Calculated properties

compound & symmetry & system & functional & remark & result \\
\hline
La$_{2}$Au$_{4}$InGa$_{3}$ & P$\bar{4}$m2 & neutral interstitial lanthanum (La$_\text{i}$), 30-atom cell & r2SCAN+SOC & - & near-Fermi-level density of states (DOS, window half-width ≈ 0.4 eV) 0.438 states/eV per atom \\
YRuGa$_{5}$ & P4/mmm & neutral antisite ruthenium on the yttrium sublattice (RuY), 28-atom cell & LDA & - & near-Fermi-level density of states (DOS, window half-width ≈ 0.4 eV) 0.462 states/eV per atom \\
Ba$_{2}$Mg$_{6}$Ge$_{3}$ & P31m & - & r2SCAN+rVV10 & - & near-Fermi-level density of states (DOS, window half-width ≈ 0.4 eV) 0.358 states/eV per atom \\
Nb$_{2}$VRh & P4$_{2}$/mmc & tungsten replacing vanadium (W$_\text{V}$), 1 in 8 & vdW-DF2 & - & near-Fermi-level density of states (DOS, window half-width ≈ 0.4 eV) 1.105 states/eV per atom \\
triclinic CuWO4 & P-1 & Fe substituting for Cu, 1 in 4 & GGA-PBEsol & not the ground state & near-Fermi-level density of states (DOS, window half-width ≈ 0.4 eV) 0.324 states/eV per atom; spin polarisation of the electronic states near the Fermi level -71.86 %; total spin magnetic moment of the cell 7 μB; maximum local spin moment 3.765 μB \\
HfNi$_{2}$Si$_{2}$ & I4/mmm & bismuth replacing nickel (BiNi), 25% Bi & HSE & - & near-Fermi-level density of states (DOS, window half-width ≈ 0.4 eV) 0.332 states/eV per atom \\
Ca$_{2}$Pd$_{9}$Sb$_{4}$ & P$\bar{3}$m1 & neutral palladium vacancy (VPd) (next to 3 Ca, 5 Pd and 3 Sb), 45-atom cell & r2SCAN+SOC & - & near-Fermi-level density of states (DOS, window half-width ≈ 0.4 eV) 0.467 states/eV per atom \\
ScZr$_{9}$In$_{2}$ & P4/mmm & - & AM05 & - & near-Fermi-level density of states (DOS, window half-width ≈ 0.4 eV) 1.160 states/eV per atom \\
In2Al2NAs3 & Amm2 & neutral As vacancy (site 2 of 2), 32-atom cell & MS1 & - & near-Fermi-level density of states (DOS, window half-width ≈ 0.4 eV) 0.088 states/eV per atom \\
CoPt$_{3}$ & P$\bar{6}$m2 & manganese replacing cobalt (MnCo), 1 in 9 & HSE & - & near-Fermi-level density of states (DOS, window half-width ≈ 0.4 eV) 0.540 states/eV per atom; spin polarisation of the electronic states near the Fermi level -12.58 %; maximum local spin moment 4.177 μB \\
Co$_{8}$Ge$_{5}$Si$_{3}$ & R3 & palladium replacing cobalt (PdCo) (site 4 of 4), 1 in 16 & LDA & - & near-Fermi-level density of states (DOS, window half-width ≈ 0.4 eV) 0.399 states/eV per atom \\
D022 tantalum trialuminide & - & - & HSE & - & near-Fermi-level density of states (DOS, window half-width ≈ 0.4 eV) 0.114 states/eV per atom \\